Calculations on Te:HfO2 in the antipolar Pbca phase, 6.25 cation% Te (zero stress, one Hf30Te2O64 special quasirandom structure (SQS)) with HSE06 on r²SCAN+rVV10 geometries (remark: not checked against measurements) yield a computed band gap (counting any defect levels) of 4.62 eV.

Calculations on antipolar orthorhombic (Pbca) ZrO2 with Ce on 6.25% of the cation sites (clamped to the polar phase's (001) plane at -3% biaxial strain, in its own lowest orientation, one quasi-random Zr30Ce2O64 cell) with DFT (LDA) (remark: not checked against measurements) yield a computed band gap (counting any defect levels) of 2.37 eV.

With r²SCAN+rVV10, we obtain for polar orthorhombic (Pca21) ZrO2 with In on 12.5% of the cation sites and Nb on 12.5% of the cation sites (stress-free, one quasi-random Zr24In4Nb4O64 cell) (remark: not checked against measurements) a computed band gap (counting any defect levels) of 3.51 eV.

With DD-PBE0 on r²SCAN+rVV10 geometries, we obtain for rutile TiO2 with 1 Al for Ti and 1 Cl for O in 16 formula units (lowest arrangement found, stress-free, space group Cm) (remark: not checked against measurements; the rutile cell can't hold a distortion that may lower it) a computed band gap of 3.23 eV.

With HSE06 on r²SCAN+rVV10 geometries, we obtain for wurtzite AlN doped with B (8.33% of all cation sites), with the dopants filling adjacent c-planes in sequence (zero stress, Al44B4N48 supercell, lowest-energy unconstrained polarization switching path found for 48 formula units) a computed band gap (at the transition state) of 4.86 eV.

Calculations on single-layer SnS with the SnS structure (armchair strain: -2%, zigzag axis: fixed, ions relaxed, initial structure: polar) with DFT (LDA) (remark: not checked against measurements; it has no polar well) yield a computed band gap of 1.06 eV.

With HSE06 on r²SCAN+rVV10 geometries, we obtain for ZrO2 with the monoclinic P21/c crystal structure (0% biaxial strain relative to the polar phase's (001) plane, lowest-energy orientation for this phase) (remark: not checked against measurements) a computed band gap of 5.32 eV.

With DFT-r2SCAN, we obtain for tetragonal (P42/nmc) HfO2 with Sc on 6.25% of the cation sites and compensating vacancies on 1.56% of the O sites (clamped to the polar phase's (111) plane at +3% biaxial strain, in its own lowest orientation, one quasi-random Hf30Sc2O63 cell) (remark: not checked against measurements; the tetragonal cell is distorted, and is tetragonal only on average) a computed band gap (counting any defect levels) of 4.43 eV.

Calculations on non-polar orthorhombic (Pbcn) HfO2 with In on 3.12% of the cation sites and Ta on 3.12% of the cation sites (stress-free, one quasi-random Hf30InTaO64 cell) with HSE06 on r²SCAN+rVV10 geometries (remark: not checked against measurements) yield a computed band gap (counting any defect levels) of 5.96 eV.

With DFT-HSE06, we obtain for wurtzite GaN co-doped with Zn (16.7% of cation sites) and Zr (16.7% of cation sites) (zero stress, one Ga32Zn8Zr8N48 special quasirandom structure (SQS)) (remark: this method missed its lab check) a computed band gap (counting any defect levels) of 2.61 eV.

Calculations on (Ta, N) co-substituted perovskite SrHfO3 (1 Ta on Hf sites and 1 N on O sites per 8 formula units) (most stable arrangement identified, P1 cell fully relaxed at 0 GPa) with DD-PBE0 on r²SCAN+rVV10 geometries (remark: not checked against measurements) yield a computed band gap of 5.07 eV.

Calculations on the 180° domain wall on (100) in polar orthorhombic (Pca21) HfO2 (with the tetragonal pattern kept and the polar layers shifted by half a cell) with HSE06 on r²SCAN+rVV10 geometries (remark: not checked against measurements) yield a computed band gap (of a single domain, on the supercell's k-mesh) of 6.11 eV, a computed band gap (with the walls, on the supercell's k-mesh) of 6.09 eV, a ΔE_VBM relative to a single domain of 0.01 eV and a conduction band edge relative to a single domain's of 0.00 eV.

Calculations on B3 (zinc blende) Al0.67Sc0.33N substitutionally doped with 2.08 cation% Be and 2.08 anion% O (zero stress, one Al31Sc16BeN47O special quasirandom structure (SQS)) with HSE06 on r²SCAN+rVV10 geometries (remark: this method missed its lab check) yield a computed band gap (counting any defect levels) of 4.01 eV.

With r²SCAN+rVV10, we obtain for wurtzite AlN co-doped with Ca (16.7% of cation sites) and Hf (16.7% of cation sites) ((0001) growth plane, -2% biaxial strain, disorder represented by a single quasi-random Al32Ca8Hf8N48 supercell) (remark: the same calculation in HSE06 missed its lab check) a computed band gap (counting any defect levels) of 2.18 eV.

With DFT-HSE06, we obtain for wurtzite AlN co-doped with Ca (33.3% of cation sites) and Ta (16.7% of cation sites) (zero stress, one Al24Ca16Ta8N48 special quasirandom structure (SQS)) (remark: this method missed its lab check) a computed band gap (counting any defect levels) of 2.65 eV.

Calculations on layered hexagonal (held flat) AlN with compensating vacancies on 2.08% of the cation sites and compensating vacancies on 2.08% of the N sites (variable-cell relaxation to zero stress, Al47N47 supercell) with r²SCAN+rVV10 (remark: the same calculation in HSE06 missed its lab check) yield a computed band gap (counting any defect levels) of 1.76 eV.

Calculations on Gd-doped wurtzite Al0.75Sc0.25N with Gd on 2.08% of cation sites (stress-free, one Al35Sc12GdN48 SQS, homogeneous ferroelectric reversal along the path through the layered-hexagonal nonpolar reference) with HSE06 on r²SCAN+rVV10 geometries (remark: 4f levels left out) yield a computed band gap (at the transition state) of 3.07 eV.

Calculations on wurtzite AlN with Sc on 16.7% of the cation sites, with the dopants confined to every second basal plane (stress-free, Al40Sc8N48 cell) with DFT-PBEsol (remark: the same calculation in HSE06 missed its lab check) yield a computed band gap (counting any defect levels) of 3.68 eV.

Calculations on polar Pca2₁ ZrO2 containing Ba on 6.25% of cation sites together with compensating O-site vacancies on 3.12% of O sites ((001) growth plane, -2% biaxial strain, disorder represented by a single quasi-random Zr30Ba2O62 supercell) with HSE06 on r²SCAN+rVV10 geometries (remark: not checked against measurements) yield a computed band gap (counting any defect levels) of 5.24 eV.

Calculations on Pca21-phase ZrO2 doped with 3.12% Al and 3.12% Gd (cation-site basis) and containing 1.56% compensating O vacancies (O-site basis) (fully relaxed, one Zr30AlGdO63 SQS, uniform switching through the tetragonal P4_2/nmc structure) with HSE06 on r²SCAN+rVV10 geometries (remark: 4f levels left out) yield a computed band gap (at the transition state) of 5.45 eV.

With r²SCAN+rVV10, we obtain for polar Pca2₁ HfO2 containing Ba on 3.12% of cation sites together with compensating O-site vacancies on 1.56% of O sites ((001) growth plane, +2% biaxial strain, disorder represented by a single quasi-random Hf31BaO63 supercell) (remark: not checked against measurements) a computed band gap (counting any defect levels) of 4.27 eV.

Calculations on In-doped wurtzite AlN with In on 33.3% of cation sites ((0001) growth plane, +1% biaxial strain, disorder represented by a single quasi-random Al32In16N48 supercell) with HSE06 on r²SCAN+rVV10 geometries (remark: this method missed its lab check) yield a computed band gap (counting any defect levels) of 3.16 eV.

With HSE06 on r²SCAN+rVV10 geometries, we obtain for planar-constrained hexagonal h-GaN with 33.3% of the cations replaced by Y (epitaxially strained to the (0001) plane of the wurtzite phase at -2% biaxial strain, single Ga32Y16N48 SQS) (remark: this method missed its lab check) a computed band gap (counting any defect levels) of 2.51 eV.

With rev-vdW-DF2, we obtain for NbCl5 (space group C2/m) (remark: has imaginary modes; on a k-mesh that can miss the band edges) a computed band gap of 2.13 eV. In the lab, it shows a band gap of 2.7 eV.

With HSE06 on r²SCAN+rVV10 geometries, we obtain for brookite TiO2 with 2 substitutional Sc_Ti and 1 V_O in 16 formula units (most stable arrangement identified, P1 cell fully relaxed at 0 GPa) (remark: not checked against measurements; the brookite cell's phonons weren't tested) a computed band gap of 4.16 eV.

With DD-PBE0 on r²SCAN+rVV10 geometries, we obtain for perovskite (SrTiO3)_4 containing 1 substitutional Ce at Ti positions (unstressed P1 phase) (remark: not checked against measurements) a computed band gap of 4.07 eV.

With HSE06 on r²SCAN+rVV10 geometries, we obtain for Y:ZrO2 in the antipolar Pbca phase, 12.5 cation% Y, with compensating V_O on 3.12% of O sites (zero stress, one Zr28Y4O62 special quasirandom structure (SQS)) (remark: not checked against measurements) a computed band gap (counting any defect levels) of 5.22 eV.

Calculations on the 180° domain wall on (11-20) in wurtzite GaN (the armchair inversion boundary, at +1% biaxial strain across the polar axis) with r²SCAN+rVV10 (remark: not checked against measurements; small changes of the gap are unreliable) yield a computed band gap (of a single domain, on the supercell's k-mesh) of 2.26 eV, a computed band gap (with the walls, on the supercell's k-mesh) of 2.24 eV, a ΔE_VBM relative to a single domain of 0.05 eV and a conduction band edge relative to a single domain's of 0.03 eV.

With DFT-PBEsol, we obtain for tetragonal ZrO2:Ge (P42/nmc, Ge at 9.38% of cations) (zero stress, one Zr29Ge3O64 special quasirandom structure (SQS)) (remark: not checked against measurements) a computed band gap (counting any defect levels) of 4.01 eV.

With HSE06 on r²SCAN+rVV10 geometries, we obtain for polar orthorhombic Hf0.25Zr0.75O2 (S.G. 29, Pca21), 4.69% O site vacancies, uncompensated (σ = 0, Zr24Hf8O61 SQS (one configuration), homogeneous P reversal through Pbcm, O anions traversing the metal planes) a computed band gap (at the transition state) of 2.51 eV.

Calculations on wurtzite AlN co-doped with Ca (16.7% of cation sites) and Si (16.7% of cation sites) (zero stress, one Al32Ca8Si8N48 special quasirandom structure (SQS)) with DFT-HSE06 (remark: this method missed its lab check) yield a computed band gap (counting any defect levels) of 3.69 eV.

Calculations on tetragonal HfO2:Sn (P42/nmc, Sn at 6.25% of cations) (zero stress, one Hf30Sn2O64 special quasirandom structure (SQS)) with HSE06 on r²SCAN+rVV10 geometries (remark: not checked against measurements) yield a computed band gap (counting any defect levels) of 5.89 eV.